trigonal Ca1 F6 Mn1 Sr1 (space group P312) by r2SCAN+U => magnetic moment on the manganese atom 4.29 μB
BaAgMnCl6 (space group P-31c) by r2SCAN+U+rVV10 => magnetic moment on the silver atom -0.20 μB, magnetic moment on the manganese atom 4.16 μB, magnetic moment on the chlorine atom -0.04 μB
hexagonal Ge2 Mn3 Si1 Zr3 (space group P$\bar{6}$2m) by r2SCAN => magnetic moment on the zirconium atom -0.36 μB, magnetic moment on the manganese atom 3.32 μB, magnetic moment on the silicon atom -0.10 μB
orthorhombic Mo1 Ni5 Rh6 (space group Cmmm) by r2SCAN => magnetic moment on the molybdenum atom -0.28 μB